Calculated properties

adsorbate-free Pd(111), surface Pd atom (bonded to H and 9 Pd; level with the adsorbate-free surface's top heavy atom; one of 6 alike) beside reacted AsH3 (split into As (on Pd) and 3 × H (on Pd)), areal coverage of 0.95 per square nanometer / PBEsol ΔSCF on r2SCAN+rVV10 geometries (remark: its lab check passed, but had no case like this; other products may be lower) / BE(Pd 3d5/2) relative to the Fermi edge with single-line experimental calibration 335.04 eV / Pd 3d5/2 CLS relative to the substrate component -0.04 eV